First-principles data

| Formula | Space group | System | Theory | Remark | Transition level above the bulk valence band (+1/0, at the core) [eV] | Transition level above the bulk valence band (+1/-1, in the bulk) [eV] |
|---|---|---|---|---|---|---|
| silicon | Fd-3m, No. 227 | interstitial hydrogen atom at the Frank partial dislocation bounding an extrinsic stacking fault, Burgers vector 1/3⟨111⟩, line along ⟨110⟩, fault plane (111), core structure: 5/7 ring, with every atom fourfold, one defect per 15.4 Å of line | DFT (r2SCAN) | not checked against measurements | 0.27 | 0.56 |